Calculated properties

crystal	symmetry	functional	D_calc [g/cm3]	formation energy with respect to competing phases [meV/atom]	cohesion energy [eV per atom]	electronic density of states at the Fermi level N(EF) [per eV per atom]
Ti3W	No. 11	r²SCAN	8.09	69	5.46	1.42